Simulation summary

gas-phase reaction RuOCl4⁻ → RuOCl3 + Cl⁻; ωB97M-V//ωB97X-D3(BJ) (remark: not checked against measurements); dissociation energy D_0: 2.52 eV
gas-phase Ir⁻ formation from Ir(OH)⁻ by OH elimination; ωB97M-V//ωB97X-D3(BJ) (remark: not checked against measurements; a ground state's spin is unsure); dissociation energy D_0: 3.13 eV